Simulation summary

crystal, symmetry, system, method, quadrupole coupling eQVzz/h of ⁷⁵As [MHz], net spin on the atom (in its Voronoi cell) [electrons]
zinc-blende GaAs, F-43m, "interstitial W, charge +3, spin 3/2, about Td symmetry, nucleus: As with 4 Ga at 2.44 to 2.45 Å, 8.52 Å from the atom with the most spin, mean of 12 alike", PBEsol on HSE06 geometries, 9.01, 0.004